PBEsol+DMFT predicts that CaTiGa [P4/nmm] (on the lattice of CaScGa) has a largest lasting moment of a d shell in the paramagnet of 0.384 μB, a largest instantaneous moment of a d shell of 1.711 μB and a mass enhancement of the quasiparticles of 1.332. PBEsol+DMFT predicts that manganese disilicide [Fm-3m] has a largest lasting moment of a d shell in the paramagnet of 1.436 μB, a largest instantaneous moment of a d shell of 2.212 μB and a mass enhancement of the quasiparticles of 3.533. PBEsol+DMFT predicts that WRuAl2 [Amm2] has a largest lasting moment of a d shell in the paramagnet of 0.114 μB, a largest instantaneous moment of a d shell of 1.506 μB and a mass enhancement of the quasiparticles of 1.076. PBEsol+DMFT predicts that ZrW2Mo2C5 [P3m1] has a largest lasting moment of a d shell in the paramagnet of 0.062 μB, a largest instantaneous moment of a d shell of 1.708 μB and a mass enhancement of the quasiparticles of 1.018. PBEsol+DMFT predicts that Co4N [Pm-3m] (+2.4% biaxial strain in the (001) plane) has a largest lasting moment of a d shell in the paramagnet of 1.792 μB and a largest instantaneous moment of a d shell of 1.943 μB. PBEsol+DMFT predicts that VPSe [Immm] has a largest lasting moment of a d shell in the paramagnet of 0.336 μB, a largest instantaneous moment of a d shell of 1.835 μB and a mass enhancement of the quasiparticles of 1.310. PBEsol+DMFT gives FePb<sub>2</sub> [P4<sub>2</sub>/mnm] (remark: not the ground state) a largest lasting moment of a d shell in the paramagnet of 1.698 μB, a largest instantaneous moment of a d shell of 2.265 μB and a mass enhancement of the quasiparticles of 3.712. PBEsol+DMFT gives Zr<sub>2</sub>Ti<sub>2</sub>BiSb [I4mm] a largest lasting moment of a d shell in the paramagnet of 0.302 μB, a largest instantaneous moment of a d shell of 1.683 μB and a mass enhancement of the quasiparticles of 1.266. PBEsol+DMFT predicts that TiGaB [P-6m2] has a largest lasting moment of a d shell in the paramagnet of 0.058 μB, a largest instantaneous moment of a d shell of 1.606 μB and a mass enhancement of the quasiparticles of 1.137. PBEsol+DMFT predicts that Ni<sub>3</sub>PdZn<sub>4</sub>As<sub>4</sub> [P-43m] has a largest lasting moment of a d shell in the paramagnet of 0.030 μB, a largest instantaneous moment of a d shell of 0.949 μB and a mass enhancement of the quasiparticles of 1.135. PBEsol+DMFT gives SrRhCl6 [R-3m] a largest lasting moment of a d shell in the paramagnet of 0.752 μB and a largest instantaneous moment of a d shell of 1.416 μB. PBEsol+DMFT gives TaPd<sub>5</sub> [Cmmm] a largest lasting moment of a d shell in the paramagnet of 0.018 μB, a largest instantaneous moment of a d shell of 0.747 μB and a mass enhancement of the quasiparticles of 1.024. PBEsol+DMFT gives TiTaNb [I4mm] a largest lasting moment of a d shell in the paramagnet of 0.242 μB, a largest instantaneous moment of a d shell of 1.748 μB and a mass enhancement of the quasiparticles of 1.124. PBEsol+DMFT predicts that V<sub>2</sub>Se<sub>3</sub>Te [P-6m2] has a largest lasting moment of a d shell in the paramagnet of 0.832 μB, a largest instantaneous moment of a d shell of 2.043 μB and a mass enhancement of the quasiparticles of 1.754. PBEsol+DMFT gives TiSiC<sub>2</sub> [P6<sub>3</sub>mc] a largest lasting moment of a d shell in the paramagnet of 0.018 μB and a largest instantaneous moment of a d shell of 1.458 μB. PBEsol+DMFT gives Ti<sub>2</sub>Al [P-62m] a largest lasting moment of a d shell in the paramagnet of 0.148 μB, a largest instantaneous moment of a d shell of 1.676 μB and a mass enhancement of the quasiparticles of 1.203.